Simulation summary

amorphous SiO2 of ordinary density, built by bond switching, reaction Si-O + HF → Si-F + H-O of one molecule with one Si-O bond, at one 1.64 Å bond picked for a low transition state, with the attacked Si bonded to 4 O, and the leaving O to 2 Si at an angle of 129° to the bond by rev-vdW-DF2 on r2SCAN+rVV10 geometries (remark: barely checked against measurements; the glass is a bond-switching model; probably about 0.2 eV too low, to judge by coupled cluster on molecules; the highest of 2 saddles) → transition-state energy (relative to the free gas and the empty glass) 0.38 eV, activation barrier (from the molecule's lowest state beside the bond) 0.89 eV